Simulation summary

When glassy ZrO2-HfO2-Al2O3-Y2O3 (32.1 mol% HfO2, 14.2 mol% Al2O3 and 9.3 mol% Y2O3, balance ZrO2) is calculated with r2SCAN with HSE06's shift (remark: a learned potential made the glass), the calculated Tauc gap is 5.44 eV and the refractive index at 633 nm is 2.002.
When glassy Si0.77Ca0.23OxNy (N/(N+O) = 0.18) is calculated with r2SCAN with HSE06's shift (remark: a learned potential made the glass), the calculated Tauc gap is 5.82 eV and the refractive index at 633 nm is 1.643.
We ran r2SCAN with HSE06's shift on glassy SnO2-MgO-Ga2O3 (28.9 mol% MgO and 11.1 mol% Ga2O3, balance SnO2) (remark: a learned potential made the glass) and found that its calculated Tauc gap is 2.75 eV and its refractive index at 633 nm is 1.961.
When glassy Al0.41Hf0.36Zr0.23OxNy (N/(N+O) = 0.4) is calculated with r2SCAN with HSE06's shift (remark: a learned potential made the glass), the calculated Tauc gap is 3.59 eV and the refractive index at 633 nm is 2.229.
We ran r2SCAN with HSE06's shift on glassy ZrO2-SiO2-La2O3-HfO2 (31.5 mol% SiO2, 20.2 mol% HfO2 and 12.4 mol% La2O3, balance ZrO2) (remark: a learned potential made the glass) and found that its calculated Tauc gap is 5.54 eV and its refractive index at 633 nm is 1.951.
When glassy Si0.78Al0.22OxNy (N/(N+O) = 0.21) is calculated with r2SCAN with HSE06's shift (remark: a learned potential made the glass), the calculated Tauc gap is 5.76 eV and the refractive index at 633 nm is 1.624.
We ran r2SCAN with HSE06's shift on glassy Si0.35Hf0.34La0.31OxNy (N/(N+O) = 0.29) (remark: a learned potential made the glass) and found that its calculated Tauc gap is 4.04 eV and its refractive index at 633 nm is 2.078.
When amorphous La64Si20Hf16 oxynitride with 31% N is calculated with r2SCAN with HSE06's shift (remark: a learned potential made the glass), the calculated Tauc gap is 3.72 eV and the refractive index at 633 nm is 2.161.
When glassy Ge47Te37Se16 is calculated with r2SCAN with HSE06's shift (remark: a learned potential made the glass; this method failed a lab check: Tauc gap, between like materials), the calculated Tauc gap is 0.552 eV.
When amorphous Hf54Ta30Nb16 oxide is calculated with r2SCAN with HSE06's shift (remark: a learned potential made the glass), the calculated Tauc gap is 4.41 eV and the refractive index at 633 nm is 2.162.
We ran r2SCAN with HSE06's shift on glassy Ge50S39Si11 (remark: a learned potential made the glass; this method failed a lab check: Tauc gap, between like materials) and found that its calculated Tauc gap is 0.897 eV.
We ran r2SCAN with HSE06's shift on glassy SiO2-Y2O3-P2O5 (24.5 mol% Y2O3 and 7.9 mol% P2O5, balance SiO2) (remark: a learned potential made the glass) and found that its calculated Tauc gap is 6.63 eV and its refractive index at 633 nm is 1.675.
We ran r2SCAN with HSE06's shift on glassy Se38As33Ge29 (remark: a learned potential made the glass; this method failed a lab check: Tauc gap, between like materials) and found that its calculated Tauc gap is 1.02 eV.
We ran r2SCAN with HSE06's shift on glassy SiO2-TiO2-Al2O3-TeO2 (25.6 mol% SiO2, 13.3 mol% TiO2 and 2.6 mol% Al2O3, balance TeO2) (remark: a learned potential made the glass) and found that its calculated Tauc gap is 3.91 eV and its refractive index at 633 nm is 1.973.
When glassy Al2O3-HfO2-Ta2O5 (36.5 mol% Al2O3 and 9.5 mol% Ta2O5, balance HfO2) is calculated with r2SCAN with HSE06's shift (remark: a learned potential made the glass), the calculated Tauc gap is 5.37 eV and the refractive index at 633 nm is 1.913.
When glassy Hf0.69Sc0.31OxNy (N/(N+O) = 0.23) is calculated with r2SCAN with HSE06's shift (remark: a learned potential made the glass), the calculated Tauc gap is 3.84 eV and the refractive index at 633 nm is 2.267.
We ran r2SCAN with HSE06's shift on glassy TiO2-La2O3-SiO2 (27.6 mol% SiO2 and 14.9 mol% La2O3, balance TiO2) (remark: a learned potential made the glass) and found that its calculated Tauc gap is 4.31 eV and its refractive index at 633 nm is 2.057.
When glassy SnO2-WO3-SiO2 (18 mol% WO3 and 10 mol% SiO2, balance SnO2) is calculated with r2SCAN with HSE06's shift (remark: a learned potential made the glass), the calculated Tauc gap is 3.40 eV and the refractive index at 633 nm is 1.972.
We ran r2SCAN with HSE06's shift on glassy Si0.76Al0.24OxNy (N/(N+O) = 0.34) (remark: a learned potential made the glass) and found that its calculated Tauc gap is 5.48 eV and its refractive index at 633 nm is 1.700.
We ran r2SCAN with HSE06's shift on amorphous Hf51Ti27Si22 oxide (remark: a learned potential made the glass) and found that its calculated Tauc gap is 4.40 eV and its refractive index at 633 nm is 2.026.
When amorphous Ge15As9Se50Te26 is calculated with r2SCAN with HSE06's shift (remark: a learned potential made the glass; this method failed a lab check: Tauc gap, between like materials), the calculated Tauc gap is 1.13 eV.
We ran r2SCAN with HSE06's shift on glassy Te55Ge25Sb20 (remark: a learned potential made the glass; this method failed a lab check: Tauc gap, between like materials) and found that its calculated Tauc gap is 0.559 eV.
We ran r2SCAN with HSE06's shift on glassy Te36Sb27As22Sn15 (remark: a learned potential made the glass; this method failed a lab check: Tauc gap, between like materials) and found that its calculated Tauc gap is 0.295 eV.
When glassy Si0.67Sr0.24B0.09OxNy (N/(N+O) = 0.2) is calculated with r2SCAN with HSE06's shift (remark: a learned potential made the glass), the calculated Tauc gap is 5.39 eV and the refractive index at 633 nm is 1.643.